compound  symmetry  system  method  cell volume per atom [Å3/atom]
Ti2Ge  I4/mmm  -  MACE-MPA-0 (machine-learned potential)  16.2
In5As4Sb  Imm2, no. 44  -  DFT (PBEsol)  29.4
AuAlS2  R-3m, no. 166  -  r2SCAN meta-GGA  19.3
CaRu2BGe2  P4/mmm, no. 123  -  DFT (PBEsol)  15.5
Hf2AgNi  Amm2, no. 38  -  r2SCAN meta-GGA  18.0
La2SeO5  Aem2, no. 39  at 4 GPa  r2SCAN meta-GGA  15.9
K2CdSiS3Te  Cm, no. 8  -  r2SCAN meta-GGA  28.7
TiVPd8  P4/m, no. 83  -  HSE06 hybrid DFT  14.9